Computed values

orthorhombic Be3GeS5 [C2221], temperature: 300, grain: 20, mass of: Ge, mass: 18.0 by Boltzmann equation in the hybrid HSE06, with Ge's mass set to 18 => average κL at 300 K (HSE06 BTE, one element's mass modified) 35.06 W/m-K, largest eigenvalue of the κl tensor at 300 K (Peierls–Boltzmann equation, HSE06, mass of one species rescaled) 37.44 W/m-K, lattice thermal conductivity along the least conductive direction at 300 K (BTE, HSE06, atomic mass of one element changed) 31.13 W/m-K, HSE06 BTE anisotropy factor of κ_lat (max/min over directions) at T = 300 K with the mass of one atomic species changed 1.20, directionally averaged lattice thermal conductivity of the isotopically pure crystal at 300 K from the Boltzmann transport equation using HSE06, with an altered atomic mass for one element 36.23 W/m-K, average fractional linewidth Γ/ω at T = 300 K from the HSE06 phonon BTE with a fictitious mass for one atomic species 0.40 %
rhombohedral ZnSi8S [R3m], temperature: 300, mass of: Zn, mass: 28.0 by Boltzmann equation in the hybrid HSE06, with Zn's mass set to 28 => average κL at 300 K (HSE06 BTE, one element's mass modified) 31.33 W/m-K, largest eigenvalue of the κl tensor at 300 K (Peierls–Boltzmann equation, HSE06, mass of one species rescaled) 37.21 W/m-K, lattice thermal conductivity along the least conductive direction at 300 K (BTE, HSE06, atomic mass of one element changed) 19.57 W/m-K, HSE06 BTE anisotropy factor of κ_lat (max/min over directions) at T = 300 K with the mass of one atomic species changed 1.90, directionally averaged lattice thermal conductivity of the isotopically pure crystal at 300 K from the Boltzmann transport equation using HSE06, with an altered atomic mass for one element 32.52 W/m-K, average fractional linewidth Γ/ω at T = 300 K from the HSE06 phonon BTE with a fictitious mass for one atomic species 0.66 %
rhombohedral Al3Ge2Sb3 [R3m], temperature: 300, mass of: Ge, mass: 122.0 by Boltzmann equation in the hybrid HSE06, with Ge's mass set to 122 => average κL at 300 K (HSE06 BTE, one element's mass modified) 22.90 W/m-K, largest eigenvalue of the κl tensor at 300 K (Peierls–Boltzmann equation, HSE06, mass of one species rescaled) 25.67 W/m-K, lattice thermal conductivity along the least conductive direction at 300 K (BTE, HSE06, atomic mass of one element changed) 17.34 W/m-K, HSE06 BTE anisotropy factor of κ_lat (max/min over directions) at T = 300 K with the mass of one atomic species changed 1.48, directionally averaged lattice thermal conductivity of the isotopically pure crystal at 300 K from the Boltzmann transport equation using HSE06, with an altered atomic mass for one element 24.22 W/m-K, average fractional linewidth Γ/ω at T = 300 K from the HSE06 phonon BTE with a fictitious mass for one atomic species 0.29 %
Cs3KHf2O6 [P21/m], temperature: 300, mass of: K, mass: 133.0 by Boltzmann equation in the hybrid HSE06, with K's mass set to 133 => average κL at 300 K (HSE06 BTE, one element's mass modified) 0.82 W/m-K, largest eigenvalue of the κl tensor at 300 K (Peierls–Boltzmann equation, HSE06, mass of one species rescaled) 1.51 W/m-K, lattice thermal conductivity along the least conductive direction at 300 K (BTE, HSE06, atomic mass of one element changed) 0.42 W/m-K, HSE06 BTE anisotropy factor of κ_lat (max/min over directions) at T = 300 K with the mass of one atomic species changed 3.60, directionally averaged lattice thermal conductivity of the isotopically pure crystal at 300 K from the Boltzmann transport equation using HSE06, with an altered atomic mass for one element 0.82 W/m-K, average fractional linewidth Γ/ω at T = 300 K from the HSE06 phonon BTE with a fictitious mass for one atomic species 7.20 %
beta-B2O3 [Cmc21], temperature: 300, mass of: B, mass: 27.0 by Boltzmann equation in the hybrid HSE06, with B's mass set to 27 => average κL at 300 K (HSE06 BTE, one element's mass modified) 88.83 W/m-K, largest eigenvalue of the κl tensor at 300 K (Peierls–Boltzmann equation, HSE06, mass of one species rescaled) 96.73 W/m-K, lattice thermal conductivity along the least conductive direction at 300 K (BTE, HSE06, atomic mass of one element changed) 80.35 W/m-K, HSE06 BTE anisotropy factor of κ_lat (max/min over directions) at T = 300 K with the mass of one atomic species changed 1.20, directionally averaged lattice thermal conductivity of the isotopically pure crystal at 300 K from the Boltzmann transport equation using HSE06, with an altered atomic mass for one element 93.42 W/m-K, average fractional linewidth Γ/ω at T = 300 K from the HSE06 phonon BTE with a fictitious mass for one atomic species 0.56 %
monoclinic Lu2O2(O2) [C2/m], temperature: 300, mass of: Lu, mass: 88.9 by Boltzmann equation in the hybrid HSE06, with Lu's mass set to 88.9 => average κL at 300 K (HSE06 BTE, one element's mass modified) 20.64 W/m-K, largest eigenvalue of the κl tensor at 300 K (Peierls–Boltzmann equation, HSE06, mass of one species rescaled) 22.54 W/m-K, lattice thermal conductivity along the least conductive direction at 300 K (BTE, HSE06, atomic mass of one element changed) 17.95 W/m-K, HSE06 BTE anisotropy factor of κ_lat (max/min over directions) at T = 300 K with the mass of one atomic species changed 1.26, directionally averaged lattice thermal conductivity of the isotopically pure crystal at 300 K from the Boltzmann transport equation using HSE06, with an altered atomic mass for one element 20.65 W/m-K, average fractional linewidth Γ/ω at T = 300 K from the HSE06 phonon BTE with a fictitious mass for one atomic species 1.05 %
Nd4Ti3O12 [R-3], temperature: 300, mass of: Nd, mass: 247.0 by Boltzmann equation in the hybrid HSE06, with Nd's mass set to 247 => average κL at 300 K (HSE06 BTE, one element's mass modified) 1.87 W/m-K, largest eigenvalue of the κl tensor at 300 K (Peierls–Boltzmann equation, HSE06, mass of one species rescaled) 1.92 W/m-K, lattice thermal conductivity along the least conductive direction at 300 K (BTE, HSE06, atomic mass of one element changed) 1.77 W/m-K, HSE06 BTE anisotropy factor of κ_lat (max/min over directions) at T = 300 K with the mass of one atomic species changed 1.08, directionally averaged lattice thermal conductivity of the isotopically pure crystal at 300 K from the Boltzmann transport equation using HSE06, with an altered atomic mass for one element 1.87 W/m-K, average fractional linewidth Γ/ω at T = 300 K from the HSE06 phonon BTE with a fictitious mass for one atomic species 4.67 %
tetragonal ordered Sn0.25Ge0.25Si0.5 [I-42d], temperature: 300, mass of: Si, mass: 72.6 by Boltzmann equation in the hybrid HSE06, with Si's mass set to 72.6 => average κL at 300 K (HSE06 BTE, one element's mass modified) 34.64 W/m-K, largest eigenvalue of the κl tensor at 300 K (Peierls–Boltzmann equation, HSE06, mass of one species rescaled) 35.68 W/m-K, lattice thermal conductivity along the least conductive direction at 300 K (BTE, HSE06, atomic mass of one element changed) 32.55 W/m-K, HSE06 BTE anisotropy factor of κ_lat (max/min over directions) at T = 300 K with the mass of one atomic species changed 1.10, directionally averaged lattice thermal conductivity of the isotopically pure crystal at 300 K from the Boltzmann transport equation using HSE06, with an altered atomic mass for one element 36.78 W/m-K, average fractional linewidth Γ/ω at T = 300 K from the HSE06 phonon BTE with a fictitious mass for one atomic species 0.40 %
delafossite CuCoO2, temperature: 300, grain: 20, mass of: Co, mass: 27.0 by Boltzmann equation in the hybrid HSE06, with Co's mass set to 27 => average κL at 300 K (HSE06 BTE, one element's mass modified) 128.81 W/m-K, largest eigenvalue of the κl tensor at 300 K (Peierls–Boltzmann equation, HSE06, mass of one species rescaled) 138.25 W/m-K, lattice thermal conductivity along the least conductive direction at 300 K (BTE, HSE06, atomic mass of one element changed) 109.94 W/m-K, HSE06 BTE anisotropy factor of κ_lat (max/min over directions) at T = 300 K with the mass of one atomic species changed 1.26, directionally averaged lattice thermal conductivity of the isotopically pure crystal at 300 K from the Boltzmann transport equation using HSE06, with an altered atomic mass for one element 131.89 W/m-K, average fractional linewidth Γ/ω at T = 300 K from the HSE06 phonon BTE with a fictitious mass for one atomic species 0.58 %
calcite-type GaBO3, temperature: 300, mass of: Ga, mass: 27.0 by Boltzmann equation in the hybrid HSE06, with Ga's mass set to 27 => average κL at 300 K (HSE06 BTE, one element's mass modified) 25.91 W/m-K, largest eigenvalue of the κl tensor at 300 K (Peierls–Boltzmann equation, HSE06, mass of one species rescaled) 26.21 W/m-K, lattice thermal conductivity along the least conductive direction at 300 K (BTE, HSE06, atomic mass of one element changed) 25.77 W/m-K, HSE06 BTE anisotropy factor of κ_lat (max/min over directions) at T = 300 K with the mass of one atomic species changed 1.02, directionally averaged lattice thermal conductivity of the isotopically pure crystal at 300 K from the Boltzmann transport equation using HSE06, with an altered atomic mass for one element 26.36 W/m-K, average fractional linewidth Γ/ω at T = 300 K from the HSE06 phonon BTE with a fictitious mass for one atomic species 0.83 %
tetragonal GaAsO4 [I41md], temperature: 300, mass of: As, mass: 121.8 by Boltzmann equation in the hybrid HSE06, with As's mass set to 121.8 => average κL at 300 K (HSE06 BTE, one element's mass modified) 12.66 W/m-K, largest eigenvalue of the κl tensor at 300 K (Peierls–Boltzmann equation, HSE06, mass of one species rescaled) 17.09 W/m-K, lattice thermal conductivity along the least conductive direction at 300 K (BTE, HSE06, atomic mass of one element changed) 10.44 W/m-K, HSE06 BTE anisotropy factor of κ_lat (max/min over directions) at T = 300 K with the mass of one atomic species changed 1.64, directionally averaged lattice thermal conductivity of the isotopically pure crystal at 300 K from the Boltzmann transport equation using HSE06, with an altered atomic mass for one element 12.73 W/m-K, average fractional linewidth Γ/ω at T = 300 K from the HSE06 phonon BTE with a fictitious mass for one atomic species 1.53 %
monoclinic Cu2Ta4O11 [C2/c], temperature: 300, mass of: Cu, mass: 7.0 by Boltzmann equation in the hybrid HSE06, with Cu's mass set to 7 => average κL at 300 K (HSE06 BTE, one element's mass modified) 2.96 W/m-K, directionally averaged lattice thermal conductivity of the isotopically pure crystal at 300 K from the Boltzmann transport equation using HSE06, with an altered atomic mass for one element 2.96 W/m-K, average fractional linewidth Γ/ω at T = 300 K from the HSE06 phonon BTE with a fictitious mass for one atomic species 3.06 %, relative coherence contribution to the lattice thermal conductivity at 300 K (BTE, HSE06, mass of one element modified) 21.85 %, relative contribution of four-phonon processes to the scattering of heat-carrying modes at 300 K, from the HSE06 Boltzmann transport equation with the atomic mass of one element modified 12.4 %, Λ50% of κL accumulation (300 K, BTE, HSE06, one element's mass changed) 10.0 nm
cubic Be4WO7 [F-43m], temperature: 300, mass of: W, mass: 127.6 by Boltzmann equation in the hybrid HSE06, with W's mass set to 127.6 => average κL at 300 K (HSE06 BTE, one element's mass modified) 44.78 W/m-K, largest eigenvalue of the κl tensor at 300 K (Peierls–Boltzmann equation, HSE06, mass of one species rescaled) 44.78 W/m-K, lattice thermal conductivity along the least conductive direction at 300 K (BTE, HSE06, atomic mass of one element changed) 44.78 W/m-K, HSE06 BTE anisotropy factor of κ_lat (max/min over directions) at T = 300 K with the mass of one atomic species changed 1.00, directionally averaged lattice thermal conductivity of the isotopically pure crystal at 300 K from the Boltzmann transport equation using HSE06, with an altered atomic mass for one element 45.66 W/m-K, average fractional linewidth Γ/ω at T = 300 K from the HSE06 phonon BTE with a fictitious mass for one atomic species 0.60 %
orthorhombic ordered Sn0.5Ge0.5O2 [Cmmm], temperature: 300, grain: 20, mass of: Ge, mass: 118.7 by Boltzmann equation in the hybrid HSE06, with Ge's mass set to 118.7 => average κL at 300 K (HSE06 BTE, one element's mass modified) 31.52 W/m-K, largest eigenvalue of the κl tensor at 300 K (Peierls–Boltzmann equation, HSE06, mass of one species rescaled) 36.96 W/m-K, lattice thermal conductivity along the least conductive direction at 300 K (BTE, HSE06, atomic mass of one element changed) 26.57 W/m-K, HSE06 BTE anisotropy factor of κ_lat (max/min over directions) at T = 300 K with the mass of one atomic species changed 1.39, directionally averaged lattice thermal conductivity of the isotopically pure crystal at 300 K from the Boltzmann transport equation using HSE06, with an altered atomic mass for one element 32.93 W/m-K, average fractional linewidth Γ/ω at T = 300 K from the HSE06 phonon BTE with a fictitious mass for one atomic species 1.12 %
orthorhombic GaAl2N3 [Cmc21], temperature: 300, grain: 20, mass of: Ga, mass: 27.0 by Boltzmann equation in the hybrid HSE06, with Ga's mass set to 27 => average κL at 300 K (HSE06 BTE, one element's mass modified) 250.52 W/m-K, largest eigenvalue of the κl tensor at 300 K (Peierls–Boltzmann equation, HSE06, mass of one species rescaled) 255.64 W/m-K, lattice thermal conductivity along the least conductive direction at 300 K (BTE, HSE06, atomic mass of one element changed) 241.37 W/m-K, HSE06 BTE anisotropy factor of κ_lat (max/min over directions) at T = 300 K with the mass of one atomic species changed 1.06, directionally averaged lattice thermal conductivity of the isotopically pure crystal at 300 K from the Boltzmann transport equation using HSE06, with an altered atomic mass for one element 255.30 W/m-K, average fractional linewidth Γ/ω at T = 300 K from the HSE06 phonon BTE with a fictitious mass for one atomic species 0.21 %
half-Heusler LiZnP, temperature: 300, mass of: Li, mass: 1.0 by Boltzmann equation in the hybrid HSE06, with Li's mass set to 1 => average κL at 300 K (HSE06 BTE, one element's mass modified) 13.12 W/m-K, largest eigenvalue of the κl tensor at 300 K (Peierls–Boltzmann equation, HSE06, mass of one species rescaled) 13.12 W/m-K, lattice thermal conductivity along the least conductive direction at 300 K (BTE, HSE06, atomic mass of one element changed) 13.12 W/m-K, HSE06 BTE anisotropy factor of κ_lat (max/min over directions) at T = 300 K with the mass of one atomic species changed 1.00, directionally averaged lattice thermal conductivity of the isotopically pure crystal at 300 K from the Boltzmann transport equation using HSE06, with an altered atomic mass for one element 13.98 W/m-K, average fractional linewidth Γ/ω at T = 300 K from the HSE06 phonon BTE with a fictitious mass for one atomic species 2.10 %
tetragonal ZnMn2WN4 [I-4], temperature: 300, mass of: W, mass: 140.0 by Boltzmann equation in the hybrid HSE06, with W's mass set to 140 (remark: without scattering by spins) => average κL at 300 K (HSE06 BTE, one element's mass modified) 32.93 W/m-K, largest eigenvalue of the κl tensor at 300 K (Peierls–Boltzmann equation, HSE06, mass of one species rescaled) 33.49 W/m-K, lattice thermal conductivity along the least conductive direction at 300 K (BTE, HSE06, atomic mass of one element changed) 31.79 W/m-K, HSE06 BTE anisotropy factor of κ_lat (max/min over directions) at T = 300 K with the mass of one atomic species changed 1.05, directionally averaged lattice thermal conductivity of the isotopically pure crystal at 300 K from the Boltzmann transport equation using HSE06, with an altered atomic mass for one element 34.16 W/m-K, a-axis lattice thermal conductivity at 300 K (BTE, HSE06, atomic mass of one element modified) 33.49 W/m-K
monoclinic SrCeCu2O4 [C2/m], temperature: 300, grain: 50, mass of: Sr, mass: 140.0 by Boltzmann equation in the hybrid HSE06, with Sr's mass set to 140 => average κL at 300 K (HSE06 BTE, one element's mass modified) 10.02 W/m-K, largest eigenvalue of the κl tensor at 300 K (Peierls–Boltzmann equation, HSE06, mass of one species rescaled) 13.04 W/m-K, lattice thermal conductivity along the least conductive direction at 300 K (BTE, HSE06, atomic mass of one element changed) 7.91 W/m-K, HSE06 BTE anisotropy factor of κ_lat (max/min over directions) at T = 300 K with the mass of one atomic species changed 1.65, directionally averaged lattice thermal conductivity of the isotopically pure crystal at 300 K from the Boltzmann transport equation using HSE06, with an altered atomic mass for one element 10.10 W/m-K, average fractional linewidth Γ/ω at T = 300 K from the HSE06 phonon BTE with a fictitious mass for one atomic species 2.20 %
cubic LiAlGe [F-43m], temperature: 300, mass of: Li, mass: 1.0 by Boltzmann equation in the hybrid HSE06, with Li's mass set to 1 => average κL at 300 K (HSE06 BTE, one element's mass modified) 29.72 W/m-K, largest eigenvalue of the κl tensor at 300 K (Peierls–Boltzmann equation, HSE06, mass of one species rescaled) 29.72 W/m-K, lattice thermal conductivity along the least conductive direction at 300 K (BTE, HSE06, atomic mass of one element changed) 29.72 W/m-K, HSE06 BTE anisotropy factor of κ_lat (max/min over directions) at T = 300 K with the mass of one atomic species changed 1.00, directionally averaged lattice thermal conductivity of the isotopically pure crystal at 300 K from the Boltzmann transport equation using HSE06, with an altered atomic mass for one element 32.20 W/m-K, average fractional linewidth Γ/ω at T = 300 K from the HSE06 phonon BTE with a fictitious mass for one atomic species 0.71 %
cubic ordered ZnSe0.25S0.75 [P-43m], temperature: 300, mass of: Se, mass: 32.1 by Boltzmann equation in the hybrid HSE06, with Se's mass set to 32.1 => average κL at 300 K (HSE06 BTE, one element's mass modified) 30.17 W/m-K, largest eigenvalue of the κl tensor at 300 K (Peierls–Boltzmann equation, HSE06, mass of one species rescaled) 30.17 W/m-K, lattice thermal conductivity along the least conductive direction at 300 K (BTE, HSE06, atomic mass of one element changed) 30.17 W/m-K, HSE06 BTE anisotropy factor of κ_lat (max/min over directions) at T = 300 K with the mass of one atomic species changed 1.00, directionally averaged lattice thermal conductivity of the isotopically pure crystal at 300 K from the Boltzmann transport equation using HSE06, with an altered atomic mass for one element 32.55 W/m-K, average fractional linewidth Γ/ω at T = 300 K from the HSE06 phonon BTE with a fictitious mass for one atomic species 1.95 %
tetragonal RhSbO4 [I41md], temperature: 300, mass of: Rh, mass: 45.3 by Boltzmann equation in the hybrid HSE06, with Rh's mass set to 45.3 => average κL at 300 K (HSE06 BTE, one element's mass modified) 36.27 W/m-K, largest eigenvalue of the κl tensor at 300 K (Peierls–Boltzmann equation, HSE06, mass of one species rescaled) 44.18 W/m-K, lattice thermal conductivity along the least conductive direction at 300 K (BTE, HSE06, atomic mass of one element changed) 32.32 W/m-K, HSE06 BTE anisotropy factor of κ_lat (max/min over directions) at T = 300 K with the mass of one atomic species changed 1.37, directionally averaged lattice thermal conductivity of the isotopically pure crystal at 300 K from the Boltzmann transport equation using HSE06, with an altered atomic mass for one element 36.60 W/m-K, average fractional linewidth Γ/ω at T = 300 K from the HSE06 phonon BTE with a fictitious mass for one atomic species 0.56 %
orthorhombic PbTi2O5 [Pbam], temperature: 300, mass of: Pb, mass: 56.0 by Boltzmann equation in the hybrid HSE06, with Pb's mass set to 56 => average κL at 300 K (HSE06 BTE, one element's mass modified) 2.66 W/m-K, largest eigenvalue of the κl tensor at 300 K (Peierls–Boltzmann equation, HSE06, mass of one species rescaled) 3.25 W/m-K, lattice thermal conductivity along the least conductive direction at 300 K (BTE, HSE06, atomic mass of one element changed) 2.25 W/m-K, HSE06 BTE anisotropy factor of κ_lat (max/min over directions) at T = 300 K with the mass of one atomic species changed 1.45, directionally averaged lattice thermal conductivity of the isotopically pure crystal at 300 K from the Boltzmann transport equation using HSE06, with an altered atomic mass for one element 2.67 W/m-K, average fractional linewidth Γ/ω at T = 300 K from the HSE06 phonon BTE with a fictitious mass for one atomic species 5.28 %
Rb3Ca2Mo2O8(AsO4) [C2/c], temperature: 300, mass of: Rb, mass: 144.0 by Boltzmann equation in the hybrid HSE06, with Rb's mass set to 144 => average κL at 300 K (HSE06 BTE, one element's mass modified) 0.73 W/m-K, largest eigenvalue of the κl tensor at 300 K (Peierls–Boltzmann equation, HSE06, mass of one species rescaled) 0.90 W/m-K, lattice thermal conductivity along the least conductive direction at 300 K (BTE, HSE06, atomic mass of one element changed) 0.58 W/m-K, HSE06 BTE anisotropy factor of κ_lat (max/min over directions) at T = 300 K with the mass of one atomic species changed 1.56, directionally averaged lattice thermal conductivity of the isotopically pure crystal at 300 K from the Boltzmann transport equation using HSE06, with an altered atomic mass for one element 0.73 W/m-K, average fractional linewidth Γ/ω at T = 300 K from the HSE06 phonon BTE with a fictitious mass for one atomic species 4.92 %
orthorhombic CuPtO2 [Pmna], temperature: 300, mass of: Pt, mass: 106.4 by Boltzmann equation in the hybrid HSE06, with Pt's mass set to 106.4 (remark: without scattering by spins) => average κL at 300 K (HSE06 BTE, one element's mass modified) 65.90 W/m-K, largest eigenvalue of the κl tensor at 300 K (Peierls–Boltzmann equation, HSE06, mass of one species rescaled) 69.42 W/m-K, lattice thermal conductivity along the least conductive direction at 300 K (BTE, HSE06, atomic mass of one element changed) 61.81 W/m-K, HSE06 BTE anisotropy factor of κ_lat (max/min over directions) at T = 300 K with the mass of one atomic species changed 1.12, directionally averaged lattice thermal conductivity of the isotopically pure crystal at 300 K from the Boltzmann transport equation using HSE06, with an altered atomic mass for one element 67.63 W/m-K, a-axis lattice thermal conductivity at 300 K (BTE, HSE06, atomic mass of one element modified) 66.47 W/m-K
delafossite CuGaO2, temperature: 300, mass of: O, mass: 4.0 by Boltzmann equation in the hybrid HSE06, with O's mass set to 4 => average κL at 300 K (HSE06 BTE, one element's mass modified) 48.98 W/m-K, largest eigenvalue of the κl tensor at 300 K (Peierls–Boltzmann equation, HSE06, mass of one species rescaled) 73.47 W/m-K, lattice thermal conductivity along the least conductive direction at 300 K (BTE, HSE06, atomic mass of one element changed) 36.74 W/m-K, HSE06 BTE anisotropy factor of κ_lat (max/min over directions) at T = 300 K with the mass of one atomic species changed 2.00, directionally averaged lattice thermal conductivity of the isotopically pure crystal at 300 K from the Boltzmann transport equation using HSE06, with an altered atomic mass for one element 51.45 W/m-K, average fractional linewidth Γ/ω at T = 300 K from the HSE06 phonon BTE with a fictitious mass for one atomic species 1.02 %
tetragonal LiCu2VS4 [P-42m], temperature: 300, mass of: V, mass: 180.9 by Boltzmann equation in the hybrid HSE06, with V's mass set to 180.9 => average κL at 300 K (HSE06 BTE, one element's mass modified) 7.29 W/m-K, largest eigenvalue of the κl tensor at 300 K (Peierls–Boltzmann equation, HSE06, mass of one species rescaled) 9.34 W/m-K, lattice thermal conductivity along the least conductive direction at 300 K (BTE, HSE06, atomic mass of one element changed) 3.19 W/m-K, HSE06 BTE anisotropy factor of κ_lat (max/min over directions) at T = 300 K with the mass of one atomic species changed 2.93, directionally averaged lattice thermal conductivity of the isotopically pure crystal at 300 K from the Boltzmann transport equation using HSE06, with an altered atomic mass for one element 7.33 W/m-K, average fractional linewidth Γ/ω at T = 300 K from the HSE06 phonon BTE with a fictitious mass for one atomic species 2.12 %
tetragonal CuBeO2 [P42/mmc], temperature: 300, mass of: Be, mass: 27.0 by Boltzmann equation in the hybrid HSE06, with Be's mass set to 27 (remark: without scattering by spins) => average κL at 300 K (HSE06 BTE, one element's mass modified) 59.65 W/m-K, largest eigenvalue of the κl tensor at 300 K (Peierls–Boltzmann equation, HSE06, mass of one species rescaled) 70.31 W/m-K, lattice thermal conductivity along the least conductive direction at 300 K (BTE, HSE06, atomic mass of one element changed) 38.34 W/m-K, HSE06 BTE anisotropy factor of κ_lat (max/min over directions) at T = 300 K with the mass of one atomic species changed 1.83, directionally averaged lattice thermal conductivity of the isotopically pure crystal at 300 K from the Boltzmann transport equation using HSE06, with an altered atomic mass for one element 62.07 W/m-K, a-axis lattice thermal conductivity at 300 K (BTE, HSE06, atomic mass of one element modified) 70.31 W/m-K
double perovskite Ba2ScSbO6, temperature: 300, mass of: Ba, mass: 40.0 by Boltzmann equation in the hybrid HSE06, with Ba's mass set to 40 => average κL at 300 K (HSE06 BTE, one element's mass modified) 11.21 W/m-K, largest eigenvalue of the κl tensor at 300 K (Peierls–Boltzmann equation, HSE06, mass of one species rescaled) 11.21 W/m-K, lattice thermal conductivity along the least conductive direction at 300 K (BTE, HSE06, atomic mass of one element changed) 11.21 W/m-K, HSE06 BTE anisotropy factor of κ_lat (max/min over directions) at T = 300 K with the mass of one atomic species changed 1.00, directionally averaged lattice thermal conductivity of the isotopically pure crystal at 300 K from the Boltzmann transport equation using HSE06, with an altered atomic mass for one element 11.24 W/m-K, average fractional linewidth Γ/ω at T = 300 K from the HSE06 phonon BTE with a fictitious mass for one atomic species 1.35 %
orthorhombic AlVO4 [Cmcm], temperature: 300, mass of: Al, mass: 88.9 by Boltzmann equation in the hybrid HSE06, with Al's mass set to 88.9 => average κL at 300 K (HSE06 BTE, one element's mass modified) 14.82 W/m-K, largest eigenvalue of the κl tensor at 300 K (Peierls–Boltzmann equation, HSE06, mass of one species rescaled) 17.59 W/m-K, lattice thermal conductivity along the least conductive direction at 300 K (BTE, HSE06, atomic mass of one element changed) 12.28 W/m-K, HSE06 BTE anisotropy factor of κ_lat (max/min over directions) at T = 300 K with the mass of one atomic species changed 1.43, directionally averaged lattice thermal conductivity of the isotopically pure crystal at 300 K from the Boltzmann transport equation using HSE06, with an altered atomic mass for one element 14.83 W/m-K, average fractional linewidth Γ/ω at T = 300 K from the HSE06 phonon BTE with a fictitious mass for one atomic species 1.40 %
CuAu-ordered Ga0.5Al0.5N [P-4m2], temperature: 300, mass of: Al, mass: 69.7 by Boltzmann equation in the hybrid HSE06, with Al's mass set to 69.7 => average κL at 300 K (HSE06 BTE, one element's mass modified) 230.60 W/m-K, largest eigenvalue of the κl tensor at 300 K (Peierls–Boltzmann equation, HSE06, mass of one species rescaled) 235.18 W/m-K, lattice thermal conductivity along the least conductive direction at 300 K (BTE, HSE06, atomic mass of one element changed) 221.45 W/m-K, HSE06 BTE anisotropy factor of κ_lat (max/min over directions) at T = 300 K with the mass of one atomic species changed 1.06, directionally averaged lattice thermal conductivity of the isotopically pure crystal at 300 K from the Boltzmann transport equation using HSE06, with an altered atomic mass for one element 290.26 W/m-K, average fractional linewidth Γ/ω at T = 300 K from the HSE06 phonon BTE with a fictitious mass for one atomic species 0.18 %
monoclinic Lu2Si2O7 [C2/m], temperature: 300, mass of: Lu, mass: 26.0 by Boltzmann equation in the hybrid HSE06, with Lu's mass set to 26 => average κL at 300 K (HSE06 BTE, one element's mass modified) 13.14 W/m-K, largest eigenvalue of the κl tensor at 300 K (Peierls–Boltzmann equation, HSE06, mass of one species rescaled) 14.52 W/m-K, lattice thermal conductivity along the least conductive direction at 300 K (BTE, HSE06, atomic mass of one element changed) 11.35 W/m-K, HSE06 BTE anisotropy factor of κ_lat (max/min over directions) at T = 300 K with the mass of one atomic species changed 1.28, directionally averaged lattice thermal conductivity of the isotopically pure crystal at 300 K from the Boltzmann transport equation using HSE06, with an altered atomic mass for one element 13.17 W/m-K, average fractional linewidth Γ/ω at T = 300 K from the HSE06 phonon BTE with a fictitious mass for one atomic species 1.43 %
Sr3PbHf4Ge4O20 [P2], temperature: 300, mass of: Pb, mass: 137.3 by Boltzmann equation in the hybrid HSE06, with Pb's mass set to 137.3 => average κL at 300 K (HSE06 BTE, one element's mass modified) 1.63 W/m-K, directionally averaged lattice thermal conductivity of the isotopically pure crystal at 300 K from the Boltzmann transport equation using HSE06, with an altered atomic mass for one element 1.63 W/m-K, average fractional linewidth Γ/ω at T = 300 K from the HSE06 phonon BTE with a fictitious mass for one atomic species 3.97 %, relative coherence contribution to the lattice thermal conductivity at 300 K (BTE, HSE06, mass of one element modified) 34.33 %, relative contribution of four-phonon processes to the scattering of heat-carrying modes at 300 K, from the HSE06 Boltzmann transport equation with the atomic mass of one element modified 14.5 %, Λ50% of κL accumulation (300 K, BTE, HSE06, one element's mass changed) 4.5 nm